| Compound | Case | Theory | Remark | Work function with the adsorbate present [eV] |
|---|---|---|---|---|
| adsorbate-free Ru(0001) | reacted PCl3 (split into P (on Ru) and 3 × Cl (on Ru)), coverage 0.99 per nm² | r2SCAN on r2SCAN+rVV10 geometries | other products may be lower | 4.99 |
| bare W(110) | reacted Ta(NMe2)5 (split into C8H24N4Ta (on W) and C2H6N (on W)), coverage 0.88 per nm² | r2SCAN on r2SCAN+rVV10 geometries | other products may be lower | 3.17 |
| bare RuAl(110) | reacted COS (split into CO (on Ru) and S (on Al and Ru)), coverage 1.00 per nm² | r2SCAN on r2SCAN+rVV10 geometries | other products may be lower | 5.19 |
| (111) surface of TiN with a full NH overlayer where the next nitrogen layer would lie | adsorbed product of the step N-H* + SiMe3(NMe2) → N-SiMe3* + HNMe2, coverage 1.08 per nm² | r2SCAN on r2SCAN+rVV10 geometries | an idealized termination; the product may have lower forms | 2.88 |
| adsorbate-free Cu(111) | intact adsorbed SiH(NMe2)3, coverage 1.14 per nm² | r2SCAN on r2SCAN+rVV10 geometries | - | 3.52 |
| Ir(111)-(2×2) with 0.25 ML of O in fcc sites | intact adsorbed SiHCl3, coverage 0.98 per nm² | r2SCAN on r2SCAN+rVV10 geometries | partly dissociated, with a bond stretched by over 18%; at best metastable, as a reacted form is lower | 5.88 |
| bare Co(0001) | intact adsorbed MoF6, coverage 1.19 per nm² | r2SCAN on r2SCAN+rVV10 geometries | at best metastable, as a reacted form is lower | 5.88 |
| adsorbate-free Rh(111) | adsorbed atomic O, coverage 1.01 per nm² | r2SCAN on r2SCAN+rVV10 geometries | - | 5.28 |